DFT results

## Mo-Al compound Mo₃Al in Pm3̄n, no. 223, interstitial B atom (Bᵢ), most stable site, B next to 5 Mo and 2 Al
r²SCAN results
lowest of the three local vibrational mode energies of B (host atoms fixed): 49 meV
second-lowest of the three local vibrational mode energies of B (host atoms fixed): 55 meV
vibrational quantum hν of B in a rigid host (stiffest of three modes): 124 meV

## amorphous gallium zinc oxide with an atomic Ga:Zn ratio of 5:1, random O atom, defect-free
LAK with a full core hole on r2SCAN geometries results
remark: such values missed their lab check; a learned potential made the glass
O K-edge absorption onset averaged over the 6 sites bonded to 3 Ga and 1 Zn (0.25 Mb threshold, 1 eV broadening, calibrated to the measured ZnO peak): 532.98 eV
center of gravity of the O K-edge absorption from 528 to 548 eV (mean of 64 sites, 1 eV broadening, energy scale calibrated to the measured ZnO peak): 538.81 eV
centroid energy Ec of the O K-edge X-ray absorption spectrum (integration window 528–548 eV, 1 eV broadening, measured ZnO peak as energy calibrant, smallest value for 64 sites): 538.07 eV
highest O K-edge XAS centroid among 64 sites (528–548 eV window, 1 eV broadening, aligned to the experimental peak of ZnO): 539.68 eV
1-standard-deviation spread in the center of gravity of the O K-edge absorption spectrum over 64 sites: 0.27 eV
normalized first moment of the O K-edge XAS (528 to 548 eV, 1 eV broadening, aligned to the measured ZnO peak), averaged across the 27 sites with bonds to 2 Ga and 1 Zn: 538.73 eV

## interstitial H near the interface of SiO2 on the polar faces of Al0.25Ga0.75N, 1.0 Å into the amorphous SiO2 from interface 1, the metal face, (0001), of Al0.25Ga0.75N against SiO2, bonded to 1 O at charge +1, bonded to 1 Ga at charge -1, Fermi level at the VBM of Al0.25Ga0.75N, against H2 molecules
r²SCAN results
remark: one site in one model; the H stays a proton, with its electrons on the stack's own atoms; not checked against measurements
formation energy (q = 0): 0.66 eV

## beta-SiC, substitutional Ru on the Si site (Ru(Si)), net spin 1 μB at charge +1 and 0 μB at charge 0
HSE results
(+/0) level relative to the valence band maximum: 0.80 eV
(+/0) level's depth below the conduction band minimum: 1.43 eV

## the reaction AlClI2* → AlI2* + Cl* on Al/Co-terminated CoAl(110) precovered with 6.6 Cl per nm², 0.91 nm² cell
RPBE//rev-vdW-DF2 results
remark: the program warned about an electronic state; the layer rearranges into a higher form than its reference, and a lower one may exist; any barrier to entering the layer is left out; no saddle was found on the path
peak energy of the proposed reaction pathway with respect to the gaseous reactant: 1.42 eV

## heavily silicon-doped AlN (P63mc, 2.78% of the aluminum replaced, 1.3×10²¹ dopant atoms/cm³), periodic array of neutral dopants, at the undoped r2SCAN lattice, site symmetry m, no spin-orbit coupling
LAK on r2SCAN geometries results
remark: not checked against measurements; another form is close in energy, and other methods may prefer it; other states lie between the host-like edges
calculated change in the gap between the host-like VBM and CBM on doping: 0.002 eV

## substitutionally doped 2H-MoTe₂ (P63/mmc, Se on Te, site fraction 6.25%, N_Se = 1.6×10²¹ cm⁻³), bulk layered crystal, periodic array of neutral dopants, at the undoped r2SCAN+rVV10 lattice, no spin-orbit coupling
r2SCAN on r2SCAN+rVV10 geometries results
remark: not checked against measurements
free-carrier-to-dopant ratio n_free/N_dop (carriers in host bands): 0.00

## amorphous indium zinc oxide with an atomic In:Zn ratio of 1:1, O atom (bonded to 2 In and 2 Zn at 1.96 to 2.19 Å), defect-free, quenched sample 7
HSE06 on r2SCAN geometries results
remark: such values missed their lab check; a learned potential made the glass
electric quadrupole coupling constant C_Q of the O-17 nucleus: -2.62 MHz

## gallium aluminum phosphide Ga₃AlP₄ in P4̄3m, no. 215, substitutional Li on the Al site (Li(Al)), an ordered alloy, with the pure elements as reservoirs
rev-vdW-DF2 with HSE06 band edges results
remark: not checked against measurements
defect formation energy at mid-gap: 1.43 eV
preferred defect charge q with the electron chemical potential at mid-gap: -2 e

## GeO₂ with an amorphous structure, reaction Ge-O + HCl → Ge-Cl + H-O of one molecule with one Ge-O bond, at one 1.74 Å bond picked as typical, with the attacked Ge bonded to 4 O, and the leaving O to 2 Ge at an angle of 126° to the bond
r2SCAN on r2SCAN+rVV10 geometries results
remark: the same calculation in r2SCAN+rVV10 missed its lab check on reaction energies; a learned potential made the glass; the attacked bond doesn't fully break
ΔE_rxn (vs. free molecule + empty glass, negative = favourable): 0.87 eV

## a-SiO₂ surface at a coverage of 4.1 F nm⁻², etch step (*O)2SiF2 + H2O(g) → (*O)SiF2(OH) + *OH (H2O breaking the Si-O back bond; once the site has reacted with 1 HF), at the Si that starts bonded to F at 1.56, F at 1.57, O at 1.60 and O at 1.60 Å, whose 1.60 Å bond breaks, 1.45 nm² cell
rev-vdW-DF2//r2SCAN+rVV10 results
remark: r2SCAN+rVV10 missed its lab check on barriers; one patch of a glass that a learned potential made; one site of one small amorphous model; the surface is metastable, as it has a lower form
E_act (adsorbed reactants → TS): 1.05 eV
barrier height relative to the separated reactants: 0.65 eV
reverse barrier height: 1.04 eV

## amorphous gallium zinc oxide with an atomic Ga:Zn ratio of 1:5, O atom (neighbours Ga at 1.85 Å (which has 4 O), Zn at 1.97 Å (4 O), Zn at 2.01 Å (4 O), Zn at 2.03 Å (3 O); 3.35 Å from the defect) at an O vacancy (charge 0; the missing O was bonded to 4 Zn; nearest metals Zn at 1.5 Å, Zn at 1.7 Å, Zn at 2.4 Å, Zn at 2.9 Å and Zn at 3.0 Å)
HSE06 on r2SCAN geometries results
remark: such values missed their lab check; a learned potential made the glass; includes a lasting rearrangement of the glass
electric quadrupole coupling constant C_Q of the O-17 nucleus: -1.77 MHz
quadrupolar asymmetry: 0.69

## Si dangling bond (backed by three O) with added Br near the interface of SiO2 on Si0.75Ge0.25(001) strained to Si, 3.6 Å into the amorphous SiO2 from interface 2
r²SCAN results
remark: one site in one model; shallow levels aren't counted; a lower structure may be missing
lowest-energy charge state over the entire Si₀.₇₅Ge₀.₂₅ bandgap: 0.00 e

## a Ga vacancy with added 2 H near the interface of SiO2 on the polar faces of GaN, 3.3 Å into the GaN from interface 1, the Ga face, (0001), of GaN against SiO2
HSE results
remark: one site in one model; a broken-symmetry spin state
total spin magnetization in charge state +1: 0.00 μ_B
Hirshfeld spin on the main spin-bearing atom, N, q = +1: -0.79 μ_B

## H-covered Ge(100)-(2×1) at 1 ML (one H per dimer atom), reaction Ge-H* + ZrCl4 → Ge-ZrCl3* + HCl (ligand exchange on a hydrogen-ended surface), 1.28 nm² cell
transition-state theory on r2SCAN+rVV10 results
remark: not checked against measurements; the products lie above the transition state
common logarithm of the rate constant in s⁻¹ for the adsorbed reactant to cross the barrier at 300 °C: 1.0
common logarithm of the rate constant in s⁻¹ for the adsorbed reactant to cross the barrier at 400 °C: 2.8

## aluminum nitride AlN, Li–O complex (Li(Al)–O(N)), charge 0, spin 1/2, about Cs symmetry, nucleus: N with 3 Al at 1.82 to 1.85 Å and 1 Li at 1.92 Å, 3.31 Å from the atom with the most spin, mean of 2 alike
PBEsol on HSE06 geometries results
remark: the sign means little, as η is near 1
e²Qq/h (¹⁴N): -0.46 MHz

## AsH₃ adsorbed on hydroxylated β-Ga₂O₃(010) with 5.8 terminal OH and 5.8 bridging OH per nm², coverage 0.73 per nm², intact
r2SCAN+rVV10 results
shortest adsorbate–surface As–Ga distance: 3.09 Å
largest change in As-H bond length on adsorption: -0.007 Å

## amorphous Ga-Zn oxide (Ga:Zn = 2:1), Zn atom (bonded to 4 O; 3.74 Å from the defect) at interstitial H (charge -1; as a hydroxyl; nearest metals Zn at 2.3 Å, Ga at 2.4 Å, Ga at 2.5 Å, Ga at 2.7 Å and Ga at 2.8 Å)
r²SCAN results
remark: not checked against measurements; a learned potential made the glass; metals trap two of the electrons; includes a lasting rearrangement of the glass; without the cell's charged background, about 0.2 eV higher per unit of positive charge; with the core hole its sign may differ
initial-state Zn 1s core-level binding energy shift relative to the Zn average in the defect-free film: -0.06 eV
Zn 1s binding energy shift in the initial-state approximation, relative to the same atom without the defect: 0.10 eV

## pristine Cu(111), C atom (bonded to 2 H, N and C; one of 2 alike) of intact adsorbed trimethyl(pyrrolidino)silane, coverage 0.67 per nm²
RPBE ΔSCF on r2SCAN+rVV10 geometries results
remark: not checked against measurements
core-level C 1s binding-energy shift (relative to C bonded to 2 H, N and C in gaseous SiMe3(NC4H8), after adding the adsorbate-free surface's work function): -0.92 eV

## clean germanium (001) 2×1 surface under an equibiaxial in-plane strain of −3.0%, neutral Bi atom on Ge's site, 1.20 nm² cell
HSE06-D3(BJ)//r2SCAN+rVV10 results
remark: r2SCAN+rVV10 missed its lab check; includes a rearrangement of the surface
energy change on moving the atom from the ninth layer to the top layer: -2.09 eV
energy change on moving the atom from the ninth to the third layer, beneath a dimer row: -0.44 eV

## gas-phase conversion of MoCl₂I₂ to MoClI₃ via protonolysis by HI with release of HCl
ωB97M-V//ωB97X-D3(BJ) results
quantum tunnelling correction factor at 100 °C from the Eckart model for the highest transition state: 1
quantum tunnelling correction factor at 200 °C from the Eckart model for the highest transition state: 1
quantum tunnelling correction factor at 300 °C from the Eckart model for the highest transition state: 1
quantum tunnelling correction factor at 400 °C from the Eckart model for the highest transition state: 1

## Rh(acac)(CO)₂ on the Rh(211) surface with a preadsorbed Al coverage of 5.6 nm⁻², 1.78 nm² cell, acac: acetylacetonate
rev-vdW-DF2 results
remark: this method missed its lab check on clean surfaces; it may split as it lands
adsorption energy (negative values indicate binding): -5.52 eV

## Si, Au–N complex (Au(Si)–N(Si)), in its lowest form at each charge
HSE results
ΔEf (q = +1, EF = E_VBM) at a hydrostatic volume change ΔV/V0 = -1.5%: -179 meV
ΔEf (q = +1, EF = E_VBM) at a hydrostatic volume change ΔV/V0 = +1.5%: 159 meV
ΔEf at -2% biaxial strain in the (001) plane, lowest-energy defect orientation, q = +1, EF = E_VBM: -368 meV
ΔEf at +2% biaxial strain in the (001) plane, lowest-energy defect orientation, q = +1, EF = E_VBM: 301 meV
change in defect formation energy at -1% strain under uniaxial stress along [110] for charge state +1, most favorable orientation, Fermi level at the VBM: -119 meV
change in defect formation energy at +1% strain under uniaxial stress along [110] for charge state +1, most favorable orientation, Fermi level at the VBM: 28 meV

## sapphire (Al₂O₃), interstitial Ru atom (Ruᵢ), charge 0, spin 1, about S6 symmetry, nucleus: Al with 6 O at 1.84 to 1.98 Å, 3.69 Å from the atom with the most spin, mean of 6 alike
r2SCAN on HSE06 geometries results
remark: the ground state is unsure
²⁷Al quadrupolar coupling constant: -5.11 MHz
net unpaired spin inside the atomic Voronoi polyhedron: 0.003 electrons

## titanium aluminum carbide Ti₂AlC in P6₃/mmc, no. 194, Mg diffusion via vacancies, on Al's site, paired with a vacancy of Al
r²SCAN results
remark: this method missed its lab check; diffusion in real samples may be far faster
Q with thermal equilibrium vacancies (relative to bulk Al): 3.92 eV

## amorphous mixed oxide of indium, gallium and zinc in the atomic proportions 1:4:1, In atom (bonded to 6 O; 2.91 Å from the defect) at interstitial H (charge -1; as H on metal; nearest metals Ga at 1.5 Å, Ga at 2.6 Å, Ga at 2.6 Å, In at 2.9 Å and Zn at 3.2 Å)
HSE06 on r2SCAN geometries results
remark: such values missed their lab check, which had only other elements; a learned potential made the glass; usually not the lowest form at this charge; includes a lasting rearrangement of the glass
¹¹⁵In NMR quadrupolar coupling parameter C_Q: -139 MHz

## amorphous gallium zinc oxide with an atomic Ga:Zn ratio of 1:1, Zn atom (bonded to 4 O at 1.88 to 2.10 Å), defect-free, quenched sample 8
HSE06 on r2SCAN geometries results
remark: such values missed their lab check; a learned potential made the glass
nuclear quadrupole coupling constant C_Q of ⁶⁷Zn: -28.4 MHz

## decomposition of surface-bound HCHO to surface-bound HCO and H on Ir(111) with 2.9 coadsorbed PF₃ per nm², 1.03 nm² cell
harmonic transition-state theory on RPBE//rev-vdW-DF2 results
remark: any barrier to entering the layer is left out; the saddle is mainly another motion than the bond's breaking
log10(reaction probability per collision from the gas) at 300 °C, site blocking by the layer ignored: -3.8

## C-type Y₂O₃, Si–vacancy complex (Si(Y)–V(O)), charge -1, C1 symmetry, local vibrational mode: the highest of 2, an asymmetric O-Si-O stretch
r²SCAN results
remark: its lab check passed, but had no case like this
change in harmonic wavenumber when the defect's silicon-28 atom is replaced by silicon-30: -7.6 cm⁻¹

## rutile TiO₂ in P4₂/mnm, no. 136, substitutional Au on the Ti site (Au(Ti)), net spin 1 μB at charge -2 and 0 μB at charge -3, in a metastable form at charge -2
HSE results
remark: depends on the cell's size; the host also self-traps holes; a lower state was found; such barriers missed their lab check, and real ones can be far lower
Marcus barrier for hole capture in charge state -3: 1.11 eV

## perovskite BaTiO3 with 1 Na for Ba and 1 Ta for Ti in 8 formula units, one quasi-random cell, stress-free, space group Cm, pseudocubic axes a ≤ b ≤ c, single domain at 0 K and fixed strain
r2SCAN+rVV10 with PBEsol's Born charges and ε∞ results
remark: this method missed its lab check; the cell is polar, so this may be a frozen ferroelectric's response; its force constants are noisier than usual
lowest eigenvalue of ε(0): 37.0
second-largest eigenvalue of the total (electronic + ionic) dielectric tensor: 62.1
highest principal value of the static permittivity tensor: 64.2

## hydroxylated cubic bixbyite In₂O₃(111) (3.4 bridging OH/nm²), adsorbed product of the step O-GaMe2* + H2O → O-GaMe(OH)* + CH4 (earlier: GaMe3 binds at O-H and loses Me as CH4), coverage 0.56 per nm²
r2SCAN on r2SCAN+rVV10 geometries results
remark: the product may have lower forms
change in the vacuum energy level from the adsorbate-free to the adsorbate-covered surface: 0.26 eV